{"compound": "reaction Ru(C6H6)(chd)* → Ru(chd)* + C6H6* on Ru(0001) precovered with 5.0 O per nm²", "system": "1.59 nm² cell, chd: 1,3-cyclohexadiene", "method": "rev-vdW-DF2", "remark": "this method missed its lab check on clean surfaces' barriers; any barrier to entering the layer is left out; DFT didn't follow the whole path; the saddle is mainly another motion than the bond's breaking", "saddle-point energy with respect to the gaseous reactant [eV]": -0.37}
{"compound": "diamond cubic silicon", "space_group": "Fd-3m, #227", "system": "Fe–H complex (Fe_i–H_i), μ_tot(q = +1) = 2 μB, μ_tot(q = 0) = 3 μB, q = 0 in a metastable atomic configuration", "method": "DD-r2SCAN", "remark": "such values missed their lab check", "Franck–Condon shift d_FC in charge state +1, from the geometry of charge state 0 [eV]": 0.55}
{"compound": "amorphous Si2N2O", "system": "reaction Si-N + HBr → Si-Br + H-N of one molecule with one Si-N bond, at one 1.75 Å bond picked as typical, with the attacked Si bonded to 2 O and 2 N, and the leaving N to 3 Si at angles of 131° and 132° to the bond", "method": "transition-state theory on r2SCAN+rVV10", "remark": "not checked against measurements; a learned potential made the glass; may be several orders of magnitude too high; rough, as the saddle's unstable mode wasn't resolved; no tunnelling or back reaction", "log10 of the rate constant in s⁻¹ from the pre-reaction complex at 25 °C": -13.6, "reaction rate per bond at 25 °C in equilibrium with a gas reservoir at 1 bar (log10 of the value in s⁻¹)": -47.1}
{"compound": "MoCl(CO)4 → Mo(CO)4 + Cl (gas phase)", "method": "r2SCAN-D4//ωB97X-D3(BJ)", "remark": "not checked against measurements", "dissociation energy at 0 K [eV]": 3.10}
{"compound": "IrAl", "space_group": "Pm-3m, #221", "system": "1/2[1-11](110) slip, 3% tensile strain normal to the plane, including the work done against the constant normal stress", "method": "PBEsol on r2SCAN geometries", "remark": "not checked against measurements; the energy rises all the way to the end", "unstable stacking energy, atoms relaxed only perpendicular to the fault plane [mJ/m²]": 950}
{"compound": "underdense amorphous InGaZnO4 of density 5.24 g/cm³", "system": "O atom (bonded to 2 In, 1 Ga and 1 Zn; 3.90 Å from the defect) at an O vacancy holding one H (charge -1; as H on metal; the missing O was bonded to 1 In, 1 Ga and 1 Zn; nearest metals Zn at 1.5 Å, Ga at 1.9 Å, In at 2.2 Å, Zn at 2.7 Å and In at 3.1 Å)", "method": "r²SCAN", "remark": "not checked against measurements; a learned potential made the glass; metals trap two of the electrons, and in HSE06 such forms are almost never as stable as charge +1; without the cell's charged background, about 0.2 eV higher per unit of positive charge; with the core hole its sign may differ", "O 1s binding energy shift in the initial-state approximation, relative to the O mean in the pristine film [eV]": 0.12, "O 1s BE shift (initial state only, same atom, defective minus pristine) [eV]": -0.21}
{"compound": "the reactant complex of the gas-phase reaction Hf(CH3)2Cp2 + HOSiH2OSiH2OH → Hf(OSiH2OSiH2OH)(CH3)Cp2 + CH4", "system": "singlet; second reactant: a molecular model of a pair of neighbouring silanols; surface modeled: silica", "method": "r2SCAN-D4//ωB97X-D3(BJ)", "remark": "not checked against measurements", "ΔH(298 K) relative to separated reactants [kJ/mol]": -27.2}
{"compound": "Pca2₁ Hf0.5Zr0.5O2 with 6.25% Zn on cation sites, compensated by vacancies on 3.12% of O sites", "system": "mechanically free, single SQS configuration Hf15Zr15Zn2O62, uniform polarization flip, spacer layers turn polar and polar layers turn into spacers", "method": "r2SCAN+rVV10", "remark": "not checked against measurements", "polarization switching barrier [meV per formula unit]": 51.0, "total energy change on polarization reversal with the dopant configuration frozen [meV per formula unit]": 38.4, "spontaneous polarisation along c, taken as half the switched charge [μC/cm²]": 45.0}
{"compound": "Br⁻ + SiHF⁺ ion-pair channel of gas-phase SiHFBr under electron impact", "method": "ωB97M-V//ωB97X-D3(BJ)", "remark": "not checked against measurements", "thermodynamic threshold (T = 0 K) [eV]": 8.70}
{"compound": "Cl⁻ + Mn(CO)5⁺ ion-pair channel of gas-phase MnCl(CO)5 under electron impact", "method": "B2GP-PLYP-D3(BJ)//ωB97X-D3(BJ)", "remark": "not checked against measurements", "thermodynamic threshold (T = 0 K) [eV]": 7.46}
{"compound": "t-phase ZrO2 (space group P42/nmc) with 12.5 cation% Ce", "system": "σ = 0, single SQS configuration, Zr28Ce4O64", "method": "r2SCAN+rVV10", "mean Bader charge on Ce atoms [e]": 2.41, "mean Bader charge on Zr atoms [e]": 2.70, "mean Bader charge on O atoms [e]": -1.33}
{"compound": "amorphous SiOCN with 11% H (modelled as Si40O40N18C10H14)", "system": "one H2 molecule, at one cell's lowest site, centred 2.63 Å from the nearest atom of the undisturbed glass, closest contact H to H 2.58 Å, at rest", "method": "r2SCAN+rVV10", "remark": "the glass is a bond-switching model", "ω_harm of the guest (highest mode, fixed host) [cm-1]": 4340, "ω_harm of the guest (2nd highest mode, fixed host) [cm-1]": 310, "3rd highest guest harmonic frequency in the frozen-host approximation [cm-1]": 210, "4th highest harmonic frequency of the guest (host atoms fixed) [cm-1]": 160, "5th highest harmonic frequency of the guest (host atoms fixed) [cm-1]": 140}
{"compound": "single W adatom on freestanding single-layer h-BN with an N-centred tetravacancy (central N and its three neighbours removed)", "method": "r2SCAN+rVV10", "remark": "not checked against measurements; leaving the opening costs more", "through-sheet diffusion barrier from where the atom lands [eV]": 0.05}
{"compound": "hydrogenated a-C containing 36 atom % H (C96H54 supercell)", "system": "reaction C=C + H2O → C(OH)-CH of one molecule with one C=C bond, at one 1.34 Å bond picked as typical, with the attacked C bonded to 1 H and 2 C, and the double bond's other C to 3 C at angles of 117° and 126° to the bond, in the product", "method": "r2SCAN+rVV10", "remark": "the glass is a bond-switching model", "distance from the attacked C to the double bond's other C [Å]": 1.52, "interatomic distance from the attacked C center to the O of the reacting molecule [angstrom]": 1.40, "distance between the attacking molecule's oxygen and the transferring hydrogen [angstrom]": 3.23, "distance from the double bond's other C to the transferred H [Å]": 1.09}
{"compound": "W(110) (clean surface)", "system": "reaction [C2H3O2]* + HfCp2Cl2 → Cl* + [C2H3O2]Hf(C5H5)2Cl* (HfCp2Cl2 = dichlorobis(cyclopentadienyl)hafnium) at a full inhibitor layer of acetic acid (bound by AcOH → C2H3O2* + ½ H2; 7.4 per nm²), 1.48 nm² supercell", "method": "optB88-vdW//r2SCAN+rVV10", "remark": "not checked against measurements; from a constrained structure, not a true saddle", "ΔE_TS (vs. separated reactants) [eV]": 4.88, "E_a from the adsorbed state [eV]": 5.54}
{"compound": "amorphous In-Ga-Zn oxide (In:Ga:Zn = 1:1:2)", "system": "O atom (bonded to 1 In, 1 Ga and 2 Zn; 3.23 Å from the defect) at interstitial H (charge -1; as H on metal; nearest metals Zn at 1.7 Å, Zn at 1.9 Å, In at 2.2 Å, Zn at 2.7 Å and Ga at 3.5 Å)", "method": "r²SCAN", "remark": "such values missed their lab check; a learned potential made the glass; usually not the lowest form at this charge", "¹⁷O quadrupolar coupling constant C_Q [MHz]": 3.71, "asymmetry parameter η of the electric field gradient tensor": 0.48}